barium titanium oxide (BaTi₂O₅) (#62), F dopant on an O site, Wyckoff site 4c, atomic coordinates 0.1, 0.25, 0.92 by r2SCAN with HSE06 band edges (remark: further charges may be stable) -> emission linewidth at 300 K for hole capture by the 0 charge state 0.65 eV
CsTmZnSe3 (Cmcm), Cs on Tm's site by r2SCAN+rVV10 with HSE06 band edges (remark: further charges may be stable) -> luminescence band width at 300 K for capture of an electron by the defect with charge -1 0.43 eV
Pb2(BO3)Br (P321), O vacancy by r2SCAN with HSE06 band edges (remark: further charges may be stable) -> luminescence band width at 300 K for capture of an electron by the defect with charge +1 0.62 eV
Y3O4Br (Cmcm), Br vacancy by r2SCAN with HSE06 band edges -> emission linewidth at 300 K for hole capture by the 0 charge state 0.52 eV
strontium tungsten oxide (Sr₃WO₆) (#148), H interstitial by r2SCAN with HSE06 band edges -> emission linewidth at 300 K for hole capture by the 0 charge state 0.68 eV
SrGeO₃ (#2), native Ge interstitial by r2SCAN with HSE06 band edges (remark: further charges may be stable) -> luminescence band width at 300 K for capture of an electron by the defect with charge +4 0.76 eV
Bi₆TeO₁₂ (#148), N dopant on an O site, Wyckoff position 18f (0.04, 0.17, 0.88) by r2SCAN+rVV10 with HSE06 band edges -> luminescence band width at 300 K for capture of an electron by the defect with charge 0 0.53 eV
β-Si₃N₄ (#176), Na dopant on a Si site by r2SCAN with HSE06 band edges -> luminescence band width at 300 K for capture of an electron by the defect with charge -2 0.69 eV